Relaxed structures from a DFT study of the reaction O-H* + W(NtBu)2(NMe2)2 → O-W(NtBu)(NHtBu)(NMe2)2* (addition across a double bond) on α-cristobalite SiO2(101) with 4.9 single silanols per nm²

They can include metastable forms, forms that only their symmetry keeps from distorting, and reference structures, such as a clean host or a free molecule. Many lattices were held, and may come from another functional. Learned potentials proposed many of the starting structures, and made any amorphous part.

A slab (12 C, 46 H, 4 N, 64 O, 32 Si and 1 W atoms), relaxed in r2SCAN+rVV10 with the first 40 atoms held:
159
Lattice="12.8567 0 0 -2.0524 12.6918 0 0 0 30" pbc="T T F"
H 7.08 2.814 6
H 3.353 5.987 6
H -0.375 9.16 6
H 8.755 12.333 6
H 1.73 0.184 6.474
H 10.859 3.357 6.474
H 7.132 6.53 6.474
H 3.405 9.703 6.474
O 5.86 1.102 7.332
O 2.133 4.275 7.332
O 11.262 7.448 7.332
O 7.535 10.621 7.332
Si 6.589 2.542 7.355
Si 2.862 5.715 7.355
Si -0.866 8.888 7.355
Si 8.264 12.061 7.355
Si 2.254 0.294 7.843
O 9.266 0.518 7.774
Si 11.383 3.467 7.843
O 5.539 3.691 7.774
Si 7.656 6.64 7.843
O 1.812 6.864 7.774
Si 3.929 9.813 7.843
O 10.942 10.037 7.774
O 0 2.816 7.898
O 9.129 5.989 7.898
O 5.402 9.162 7.898
O 1.675 12.335 7.898
Si 5.232 0.017 8.345
O 2.383 1.84 8.29
Si 1.505 3.19 8.345
O 11.512 5.013 8.29
Si 10.634 6.363 8.345
O 7.785 8.186 8.29
Si 6.907 9.536 8.345
O 4.058 11.358 8.29
O 7.806 2.577 8.414
O 4.078 5.75 8.414
O 0.351 8.923 8.414
O 9.48 12.096 8.414
Si 9.108 1.721 8.849
O 10.409 2.678 8.864
Si 5.379 4.892 8.852
O 6.68 5.849 8.866
Si 1.652 8.068 8.853
O 2.956 9.02 8.868
Si 10.779 11.238 8.854
O -0.774 12.192 8.867
O 5.269 0.645 9.826
O 1.534 3.83 9.826
O 10.673 6.999 9.824
O 6.873 10.176 9.833
O 8.933 1.146 10.345
O 5.189 4.308 10.349
O 1.454 7.504 10.355
O 10.567 10.666 10.35
O 0.085 2.142 11.223
O 9.162 5.349 11.21
Si 9.975 6.75 11.25
Si 4.604 0.4 11.271
Si 0.857 3.566 11.26
O 5.457 8.53 11.306
Si 6.235 9.955 11.302
O 1.752 11.682 11.259
O 3.57 1.617 11.556
O -0.173 4.765 11.592
O 8.971 7.969 11.568
O 5.237 11.151 11.712
Si 9.4 1.376 11.877
Si 5.649 4.52 11.887
Si 1.916 7.702 11.894
Si 11.066 10.855 11.881
O 10.868 0.76 12.149
O 3.38 7.071 12.143
O -0.317 10.239 12.08
O 9.527 2.949 12.24
O 7.121 3.912 12.157
O 5.761 6.085 12.259
O 2.043 9.26 12.307
O -1.673 12.418 12.278
O 5.747 0.451 12.404
Si 12.42 1.115 12.373
O 2.006 3.581 12.401
Si 8.669 4.309 12.359
O 11.117 6.741 12.397
Si 4.923 7.459 12.404
O 7.446 9.955 12.38
Si 1.216 10.651 12.396
Si 3.335 2.712 12.722
Si -0.406 5.89 12.736
Si 8.75 9.074 12.732
O 8.344 0.629 12.824
O 4.59 3.732 12.828
O 0.852 6.9 12.818
O 10.028 10.063 12.842
Si 5.019 12.302 12.855
O -0.191 1.813 13.832
O 8.905 5.009 13.819
O 1.373 11.367 13.842
O 5.087 8.071 13.904
H 0.724 1.765 14.148
O 3.016 1.945 14.127
H 9.819 4.981 14.139
O 8.418 8.321 14.141
H 3.38 1.052 14.226
O -0.734 5.159 14.159
H 8.686 7.396 14.211
H 5.992 8.232 14.205
H -0.393 4.264 14.274
O 4.829 11.724 14.315
H 2.043 11.043 14.497
H 5.756 2.374 14.592
H 6.841 10.796 14.588
H 7.3 1.518 14.773
H 1.233 8.73 14.753
H 3.66 9.821 14.906
H 2.69 7.734 14.977
H 7.872 12.18 14.98
C 6.439 1.909 15.311
C 7.353 11.305 15.396
C 1.877 8.253 15.494
N 3.262 10.255 15.74
H 8.109 10.628 15.815
H 6.801 2.702 15.985
H 1.277 7.504 16.018
N 5.772 0.871 16.089
H 0.597 10.422 16.327
W 4.463 11.76 16.328
H 4.039 2.019 16.372
C 2.426 9.279 16.483
N 6.423 11.703 16.451
C 4.773 1.459 16.965
H 4.062 7.985 17.046
C 1.252 10.03 17.11
H 10.021 0.1 17.35
H 4.244 0.688 17.525
C 3.253 8.538 17.534
C 7.201 12.058 17.629
H 5.232 2.165 17.674
H 1.606 10.869 17.708
H 0.664 9.368 17.752
H 7.721 11.182 18.041
H 2.633 7.826 18.087
N 4.182 11.685 18.068
H 3.697 9.238 18.24
H 6.573 12.498 18.396
C 4.094 11.744 19.507
H 7.406 0.841 19.593
H 5.67 1.171 19.617
H 1.933 12.024 19.56
H 2.441 10.335 19.746
H 4.941 9.755 19.793
H 6.134 11.056 19.892
C 6.444 0.488 19.968
C 2.689 11.367 19.996
C 5.11 10.776 20.137
H 6.468 0.523 21.061
H 2.649 11.478 21.083
H 4.999 10.793 21.225
